gas-phase reaction SnMe3(NEtMe) → SnMe3 + NEtMe
functional: ωB97M-V//PBE0-D3(BJ)
remark: not checked against measurements
bond dissociation enthalpy at 298 K: 263.8 kJ mol⁻¹
reaction Gibbs free energy at 298 K and 1 bar: 207 kJ mol⁻¹
reaction Gibbs free energy at 500 K and 1 bar: 168 kJ mol⁻¹
reaction Gibbs free energy at 700 K and 1 bar: 130 kJ mol⁻¹